Computed values

We ran DFT-PBE on the (11-20) ordered Ga0.5Al0.5As0.5Sb0.5 surface [R3m] (8.4 Å film) and found that its E_vac − E_VBM is 4.9 eV.

We ran DFT (LDA) on a sheet of PtS2 [P-3m1] (1 layer) and found that its E_vac − E_VBM is 6.5 eV.